{"compound": "reaction RuO(dmpd)* → Ru(dmpd)* + O* on Ru(10-15)", "system": "dmpd: 2,4-dimethylpentadienyl", "method": "optB88-vdW//rev-vdW-DF2", "remark": "the same calculation in rev-vdW-DF2 missed its lab check; the barrier may be too low, as DFT didn't follow the whole path", "activation energy from the adsorbed reactant [eV]": 0.43}
{"compound": "reaction MoCpCl2* → MoCpCl* + Cl* on Mo(110)", "method": "r2SCAN+rVV10//rev-vdW-DF2", "remark": "the same calculation in rev-vdW-DF2 missed its lab check; the saddle has no imaginary mode on a rigid slab; the saddle is mainly another motion than the bond's breaking", "activation energy from the adsorbed reactant [eV]": 0.24}